[r2SCAN] c-Zr3N4 (I-43d): high-frequency relative permittivity = 11.2, lattice contribution to the static dielectric constant = 32.8, optical index n = 3.35, birefringence Δn = 0.000, sub-bandgap reflectance = 0.292, electronic polarisability = 14.4 Å³ per formula unit [experimental value: Zr3N4 (phase not stated): refractive index = 3.2]